amorphous Si3N4 with 4.3 NH2 and 4.3 NH per nm², reaction RuO4 → RuO4* (in which the surface's Si-N bond parts) at a full inhibitor layer of acetic acid (bound by AcOH + NH2* → C2H3O2* + NH3; 4.3 per nm²), 1.16 nm² cell, gas at 10 Pa by transition-state theory on optB88-vdW//r2SCAN+rVV10 (remark: not checked against measurements; from a constrained structure, not a true saddle; its edge-sharing tetrahedra may be unusually reactive; its electronic state is in doubt; one patch of a glass that a learned potential made; the final products' energy is unknown; the slab has a lower form; with estimated vibrations) => common logarithm of the net per-site reaction rate in s⁻¹ at 150 °C, competition from other reactions ignored -43.1, common logarithm of the net per-site reaction rate in s⁻¹ at 250 °C, competition from other reactions ignored -34.7, common logarithm of the net per-site reaction rate in s⁻¹ at 350 °C, competition from other reactions ignored -29.0